1. rhombohedral Ti10Hg7N6 (titanium mercury nitride) (R3m): r2SCAN meta-GGA density 9.74 g/cm³, energy above competing phases 27 meV/atom, cohesive energy 4.54 eV/atom, states at Fermi level 0.48 per eV per atom
2. TmCu3I6 (P-31m): r²SCANh (remark: 4f moments left out) net moment 0.00 μB per atom